Calculated properties

| crystal | case | theory | remark | result |
|---|---|---|---|---|
| bare Mo(110) | band of the antisymmetric C-H stretch of CH3 bonded to three Mo (the higher in wavenumber of 2 such; one mode per cell) at the reacting site after the step NMe2* → NMe* + CH3* (earlier: NMe2 is adsorbed alone), 1.1 nm² cell | DFT-PBEsol | not checked against measurements; the product may have lower forms | infrared intensity per cell for polarization perpendicular to the surface 0.4 km/mol |
| low-cristobalite SiO$_{2}$(101) (single-silanol coverage: 4.9 nm⁻²) | band of the O-H stretch of weakly hydrogen-bonded OH bonded to Si (the 2nd highest in wavenumber of 3 such; 2 modes per cell) at the reacting site after the step O-H* + HfCp2Cl2 → O-Hf(C5H5)2Cl* + HCl, cell area 1.6 nm² | r²SCAN+rVV10 | not checked against measurements; the product may have lower forms | infrared intensity per cell for polarization perpendicular to the surface 19 km/mol |
| Si(110) slab with H atoms on the remaining surface sites | band of the umbrella of GeH3 bonded to Ge (one mode per cell) at the reacting site after the step Ge2H6(g) → Ge2H5* + H* (at two bonded surface atoms (bare Si and bare Si)), cell area 1.3 nm² | r²SCAN+rVV10 | not checked against measurements; the product may have lower forms | infrared intensity per cell for polarization perpendicular to the surface 52 km/mol |
| β-Si3N4(0001) with 6.0 NH2 and 6.0 NH per nm² | band of the scissor of NH2 bonded to Si (3 modes per cell) at the reacting site before the step N-H* + SiPh(OMe)3 → N-SiPh(OMe)2* + MeOH, 1.5 nm² cell | rev-vdW-DF2 | not checked against measurements | infrared intensity per cell for polarization perpendicular to the surface 86 km/mol |
| bare (0001) surface of α-Al$_{2}$O$_{3}$ | band of the torsion of CH3 bonded to Si (mixed with the motion of the slab's own bonds; the higher in wavenumber of 2 such; one mode per cell) at the reacting site after the step SiMe3Cl → SiMe3* + Cl*, cell area 1.4 nm² | DFT-PBEsol | not checked against measurements; other bonds also changed, which the equation doesn't show; the product may have lower forms; less sure, as it couples to atoms that were held | infrared intensity per cell for polarization perpendicular to the surface 13 km/mol |
| amorphous HfO2 with 6.7 OH per nm² | band of the bend of OH bonded to two Hf (mixed with the bend of OH bonded to Hf and Mo; the 3rd highest in wavenumber of 4 such; one mode per cell) at the reacting site after the step O-H* + MoO2Cl2 → O-MoO2Cl* + HCl, 1.2 nm² cell | r²SCAN+rVV10 | not checked against measurements; one small patch, and a learned potential made the glass; the product may have lower forms | infrared intensity per cell for polarization perpendicular to the surface 4.1 km/mol |
| a-InGaZnO$_{4}$ (6.9 OH/nm²) | band of the bend of OH bonded to Ga and In (the higher in wavenumber of 2 such; one mode per cell) at the reacting site after the step O-H* + O-Si(SiCl3)Cl2* → (O)2Si(SiCl3)Cl* + HCl (earlier: Si2Cl6 binds at O-H and loses Cl as HCl; SiCl3 = trichlorosilyl), cell area 1.2 nm² | DFT-PBEsol | not checked against measurements; one small patch, and a learned potential made the glass; another conformer than in r2SCAN+rVV10; a dipole slope is far from the other methods'; the product may have lower forms; rough, from few k-points | in-plane IR intensity per cell (x + y) 35 km/mol |
| bare Ru(0001) | band of the skeletal bend at C bonded to two C and four Ru (mixed with the antisymmetric Ru-C stretch of C bonded to two C and four Ru; antisymmetric Ru-C stretch of CH bonded to two C and two Ru; one mode per cell) at the reacting site after the step RuCp2 → C10H9Ru* + H* (RuCp2 dissociates at a C-H bond of a ring), 1.0 nm² cell | r²SCAN+rVV10 | not checked against measurements; the product may have lower forms | infrared intensity per cell for polarization perpendicular to the surface 3.6 km/mol |